When ordered In$_{0.4}$Ga$_{0.4}$Al$_{0.2}$As$_{0.6}$P$_{0.4}$ in Cm is calculated with PBEsol+D3(BJ), the hole mass (harmonic mean over directions) is 0.123 m_e.